Computed values

BaSc2Te4 [P2/m]
functional: r2SCAN meta-GGA
enthalpy of formation: -1.6 eV per atom

Mg2GeTe4 [Fd-3m]
functional: r²SCAN+rVV10
enthalpy of formation: -0.5 eV per atom

Co2CN [#187]
functional: DFT (PBEsol)
enthalpy of formation: 0.5 eV per atom

Zr5As3O [#193]
functional: r2SCAN meta-GGA
shear modulus G: 70 GPa
Young's modulus (Y): 183 GPa

YLa3Si4O13 [#2]
functional: r2SCAN meta-GGA
volume: 14 Å³ per atom

tungsten trioxide [#197]
functional: r²SCAN+U
compression modulus: 45 GPa
measured: WO3 (P21/c): bulk modulus 27 GPa

β-magnesium arsenide [#164]
functional: r2SCAN meta-GGA
mass density: 3.51 g/cm³
cohesive energy per atom: 2.94 eV per atom
measured: Mg3As2 (phase not stated): density 3.15 g/cm³ (298 K)

RbAsSe2 [#14]
functional: r2SCAN meta-GGA
compression modulus: 14 GPa